Calculations on HfZrGe2O8 (I-4m2) with SevenNet-l3i5 (machine-learned potential) yield a C44 of 79.90 GPa, a νH of 0.314, a longitudinal sound speed in the polycrystalline material of 7.017 km/s, an aggregate shear-wave velocity VS of 3.651 km/s and a Debye temperature from elastic wave velocities of 531.3 K.
Calculations on defect chalcopyrite CdAl₂Te₄ (-2% uniaxial strain along [100]) with MACE-MPA-0 (machine-learned potential) yield a strain energy per atom of 1.142 meV per atom and a uniaxial stress σ (positive in tension) of -0.533 GPa.
Calculations on ordered Sn₀.₇₅Ge₀.₂₅O₂ (P2) with PBE yield an electron band mass of 0.13 mₑ.
In experiments on unstrained WSe2 (P63/mmc), the static permittivity is 16 (in the basal plane). With LDA, we obtain for 2H-tungsten diselenide (+0.5% biaxial strain in the (0001) plane) a low-frequency dielectric constant of 13.2.
With PBE, we obtain for IrCu (P4/mmm) (on the lattice of AlCu) (remark: doubtful) a total magnetic moment per atom of 0.26 μB/atom.
With PBE, we obtain for MgIn₂HfO₆ (P6̄m2) a volume of 13.1 A^3/atom.
Calculations on GeSSe (P3m1) with PBE+D3(BJ) yield a G_VRH of 21.77 GPa, a polycrystalline Young's modulus (Hill) of 55.21 GPa, a C11 of 125.5 GPa, a C12 of 44.35 GPa, a C13 of 16.83 GPa and a C33 of 33.73 GPa.
Calculations on Si11C (Pm) (+1% biaxial strain in the (001) plane) with GFN1-xTB (tight binding) yield a strain energy per atom of 1.989 meV per atom and an average in-plane normal stress (+ tensile, − compressive) of 1.669 GPa.